Computed values

SnGe5N8 [R-3m] (-1.6% (11-20) biaxial strain) was studied in r2SCAN, where its volume equals 10.2 Å³/atom.
Within PBE, CaBaSi4 [P2/m] (ε_[010] = +1%, uniaxial) is found to have a volume of 24.0 Å³/atom.